First-principles data

PBE run on intermetallic IrCo2Ni in P3m1, No. 156 finished: DOS within ~0.4 eV of EF = 1.229 states/eV per atom, electron spin polarization in an energy window around EF = -30.52 %, highest spin moment of any atom = 1.759 μ_B
r2SCAN+D3(BJ) run on Al4N2SbP in Pm, No. 6 finished: DOS within ~0.4 eV of EF = 0.107 states/eV per atom
PBEsol run on AgCuAl in P3m1, neutral Ag-on-Cu antisite, 27-atom cell finished: DOS within ~0.4 eV of EF = 0.311 states/eV per atom
rev-vdW-DF2 run on intermetallic Na9CdAg17 in P-62m, No. 189 finished: DOS within ~0.4 eV of EF = 0.264 states/eV per atom
r²SCAN run on molybdenum tungsten nitride MoWN2 in P-6m2, No. 187, neutral antisite tungsten on the molybdenum sublattice, 32-atom cell finished: DOS within ~0.4 eV of EF = 0.505 states/eV per atom
LAK run on NaTl-type CdLi in Fd-3m, No. 227 finished: DOS within ~0.4 eV of EF = 0.326 states/eV per atom
PBE run on tungsten iridium oxide WIr3O8 in Cmmm, No. 65, neutral vacancy on the oxygen sublattice (site 1 of 3), 24-atom cell finished: DOS within ~0.4 eV of EF = 0.460 states/eV per atom
r2SCAN+rVV10 run on hafnium cobalt silicide Hf3Co2Si3 in Cmcm, No. 63 finished: DOS within ~0.4 eV of EF = 0.660 states/eV per atom
PBE run on permingeatite (Cu3SbSe4), sulfur atom occupying a selenium lattice site, 1 in 16 finished: DOS within ~0.4 eV of EF = 0.443 states/eV per atom
PBE run on TaW2ReSe8 in Pmm2 finished: DOS within ~0.4 eV of EF = 0.371 states/eV per atom, electron spin polarization in an energy window around EF = 3.44 %, highest spin moment of any atom = 0.165 μ_B
PBE run on lanthanum palladium silicide LaPd2Si2 in I4/mmm, No. 139, under +1.5% of biaxial strain in the (001) plane finished: DOS within ~0.4 eV of EF = 0.534 states/eV per atom
vdW-DF-C09 run on strontium vanadium ruthenium oxide Sr3VRuO7 in I4mm, No. 107, neutral vanadium interstitial, 24-atom cell finished: DOS within ~0.4 eV of EF = 0.510 states/eV per atom, electron spin polarization in an energy window around EF = 61.88 %, net μ_spin per cell = 4.247 μ_B, highest spin moment of any atom = 1.879 μ_B
RPBE run on GaAlTa3Sc3N2 in Amm2, No. 38 finished: DOS within ~0.4 eV of EF = 0.518 states/eV per atom
LDA run on lithium iron arsenide LiFeAs in P4/nmm, No. 129 (remark: doubtful) finished: DOS within ~0.4 eV of EF = 0.588 states/eV per atom
r2SCAN+rVV10 run on Pt2Se3Te in P3m1 finished: DOS within ~0.4 eV of EF = 0.288 states/eV per atom
PBE run on titanium tantalum niobium carbide Ti2TaNbC4 in P2/m, No. 10, neutral vacancy on the niobium sublattice, 32-atom cell finished: DOS within ~0.4 eV of EF = 0.281 states/eV per atom
vdW-DF-C09 run on tantalum tungsten sulfide TaWS4 in P-6m2, No. 187, vanadium atom occupying a tantalum lattice site, 1 in 4 finished: DOS within ~0.4 eV of EF = 0.350 states/eV per atom, net μ_spin per cell = 0.008 μ_B, highest spin moment of any atom = 0.005 μ_B
LDA run on hafnium niobium nitride HfNbN2 in P3m1, No. 156, neutral vacancy on the nitrogen sublattice, 36-atom cell finished: DOS within ~0.4 eV of EF = 0.375 states/eV per atom
LDA run on Nb2TaCN2 in C2, No. 5, boron atom occupying a carbon lattice site, under +2.4% of biaxial strain in the (100) plane (on the ordered crystal's own axes), 1 in 4 finished: DOS within ~0.4 eV of EF = 0.469 states/eV per atom
r²SCAN run on In in I4/mmm, No. 139 finished: DOS within ~0.4 eV of EF = 0.409 states/eV per atom
LAK run on zirconium niobium molybdenum nitride Zr3NbMo2N6 in Cm, No. 8 finished: DOS within ~0.4 eV of EF = 0.221 states/eV per atom
PBEsol run on intermetallic Li2Mg in Cmcm, No. 63, lead atom occupying a magnesium lattice site, 1 in 12 finished: DOS within ~0.4 eV of EF = 0.451 states/eV per atom
LDA run on NiSi2 in Fm-3m, neutral Ni vacancy, 24-atom cell finished: DOS within ~0.4 eV of EF = 0.287 states/eV per atom
r²SCAN run on silver copper germanide Ag5CuGe2 in Pmm2, No. 25, zinc atom occupying a germanium lattice site (site 1 of 2), 25% Zn finished: DOS within ~0.4 eV of EF = 0.281 states/eV per atom
PBEsol run on intermetallic Al2MnCu in P4/mmm, No. 123, nickel atom occupying a copper lattice site, 1 in 8 (remark: doubtful: the average over energy may be far from the value at the Fermi level itself, and can even change the other way) finished: DOS within ~0.4 eV of EF = 0.478 states/eV per atom, electron spin polarization in an energy window around EF = -24.34 %
SCAN run on Sc3NSe3 in P-62m, No. 189 finished: DOS within ~0.4 eV of EF = 0.054 states/eV per atom
r²SCAN run on MoW2GeSi5 in Cm, No. 8 finished: DOS within ~0.4 eV of EF = 0.111 states/eV per atom
r²SCAN run on intermetallic WAu in Pm-3m, No. 221 finished: DOS within ~0.4 eV of EF = 1.079 states/eV per atom, alloy formation energy referenced to the Im-3m phases of gold and tungsten = 878.1 meV atom⁻¹
PBEsol run on Ti3CN2 in P-3m1, No. 164, molybdenum atom occupying a titanium lattice site (next to 6 N), 16.7% Mo finished: DOS within ~0.4 eV of EF = 0.364 states/eV per atom
LDA run on magnesium cadmium telluride MgCdTe2 in P4/mmm, No. 123, bismuth atom occupying a cadmium lattice site, 1 in 8 finished: DOS within ~0.4 eV of EF = 0.134 states/eV per atom
PBEsol run on LuPd3 in Pm-3m, Li substituting for Pd, 1 in 24 (remark: doubtful) finished: DOS within ~0.4 eV of EF = 0.392 states/eV per atom
LDA run on hafnium titanium niobium nitride HfTi2NbN4 in C2/m, No. 12, zirconium atom occupying a hafnium lattice site, 25% Zr (remark: doubtful: a reported test of magnetic order or of stability may not show what is said of it) finished: DOS within ~0.4 eV of EF = 0.382 states/eV per atom